Hf₃Se₅Te, 2D sheet, uniaxially strained by +1.6% along a shortest lattice vector; HSE06@PBE; calculated minimum direct band gap 2.095 eV
magnesium fluoride (MgF₂) [Pa3̄], at a pressure of 5 GPa; DFT (PBE); electron band mass 0.51 m0
HfWO₅ [I4mm]; MACE-MPA-0 (machine-learned potential); V/N 20 Å3/atom
RbAuSe [Cmcm], applied [001]–[010] shear of +3%; PBE0@PBE; calculated bandgap 3.3 eV